First-principles data

Si(111), with one Cl on each top Si atom, etch step (*Si)2SiCl2 + Cl(g) → (*Si)SiCl3 + *Si• (Cl• breaking the Si-Si back bond; once the site has reacted with 1 Cl2), 1.15 nm² cell; r2SCAN+rVV10 (remark: not checked against measurements; an adsorbed atom starts beneath the surface; includes the strain of a crowded layer; without the halogen atom's spin-orbit coupling); adsorption energy E$_{ads}$ prior to reaction, with negative values for exothermic adsorption: -0.40 eV
a-In–Ga–Zn–O with cation ratio In:Ga:Zn = 3:2:1, O atom (neighbours In at 2.02 Å (which has 4 O), In at 2.09 Å (5 O), In at 2.16 Å (5 O); 2.61 Å from the defect) at an O vacancy (charge 0; the missing O was bonded to 1 In, 1 Ga and 1 Zn; nearest metals Zn at 1.6 Å, Ga at 1.6 Å, In at 2.2 Å, Ga at 3.2 Å and Ga at 3.7 Å); HSE06 ΔSCF on r2SCAN geometries (remark: not checked against measurements; a learned potential made the glass); O 1s core-level shift (CLS) from the mean O binding energy in the pristine film: -0.15 eV
Ca/W co-substituted Hf$_{0.5}$Zr$_{0.5}$O$_{2}$ (monoclinic, P21/c) with cation fractions of 3.12% and 3.12%, respectively, fully relaxed, single Hf$_{15}$Zr$_{15}$CaWO$_{64}$ SQS; DFT (r2SCAN) (remark: not checked against measurements); smallest of the three pseudocubic lattice parameters: 5.139 Å; intermediate edge length of the pseudocubic cell: 5.205 Å; longest edge of the pseudocubic cell: 5.311 Å
reaction AlH2(dmap)* → AlH2* + dmap* on Al/Cu-terminated θ-CuAl2(101), dmap: 1-dimethylamino-2-propoxide; optB88-vdW//rev-vdW-DF2 (remark: the same calculation in rev-vdW-DF2 missed its lab check; the barrier may be far too high, as the path may not begin at the reactant's lowest pose; DFT didn't follow the whole path); E$_{TS}$ relative to the gas-phase reactant: -0.83 eV
gallium(III) phosphide, Pt substituting for Ga (Pt$_{\mathrm{Ga}}$), charge +1, spin 1, about Cs symmetry, nucleus: P with 4 Ga at 2.36 to 2.37 Å, 5.93 Å from the atom with the most spin, mean of 3 alike; PBEsol on HSE06 geometries (remark: the ground state is unsure; the isotropic part lacks core polarization; in a test radical the isotropic part was over 25% off the all-electron value); A$_{iso}$(³¹P): 23.0 MHz; ³¹P dipolar HFC A$_{dip}$ (A∥ = A$_{iso}$ + 2A_dip): 4.76 MHz
germanium, Mn interstitial (Mn$_{\mathrm{i}}$), at the measured lattice, charge +1, spin 2, about C3v symmetry, nucleus: Ge with 4 Ge at 2.43 to 2.53 Å and 1 Mn at 2.88 Å, 2.88 Å from the atom with the most spin, mean of 3 alike; hybrid DFT (HSE06) (remark: the isotropic part lacks core polarization); smallest-magnitude principal value of the ⁷³Ge hyperfine tensor: -0.73 MHz; ⁷³Ge A-tensor principal component (second largest in magnitude): -1.69 MHz; principal ⁷³Ge HFCC of greatest magnitude: -1.71 MHz
OSG (SiCOH) with one methyl group per Si atom (modeled as Si$_{22}$C$_{22}$O$_{33}$H$_{66}$), reaction Si-O + CH3OH → Si-OCH3 + H-O of one molecule with one Si-O bond, at one Si–O–Si linkage of 128°, 1.63 Å breaking bond selected for a low-energy final state, target Si bonded to 4 O, leaving O to 2 Si; r2SCAN+rVV10 (remark: this method missed its lab check on reaction energies; the glass is a bond-switching model); reaction energy relative to the gas-phase molecule and the pristine glass (negative = exothermic): -0.46 eV
alpha-quartz silicon dioxide in P3$_{2}$21, No. 154, C–N complex (C$_{\mathrm{O}}$–N$_{\mathrm{O}}$), lowest-energy configuration for each charge state; hybrid DFT (HSE06) (remark: depends on the cell's size; not checked against measurements); relaxation volume at charge +1, Fermi level at the top of the valence band: -32.4 Å^3; relaxation volume for q = +1, E$_{F}$ at the CBM: -15.6 Å^3; dE_f/dε_∥ ((001) biaxial strain, tension positive, charge state +1, E$_{F}$ = E$_{VBM}$): 144 meV/%; dE_f/dε for uniaxial stress ∥ [100] (ε > 0 in tension, q = +1, E$_{F}$ = E$_{VBM}$, min. over orientations): -3 meV/%; max ∂E$_{form}$/∂ε for [100] uniaxial stress, tension positive, maximum taken over orientations, charge state q = +1, ε$_{F}$ = VBM: 145 meV/%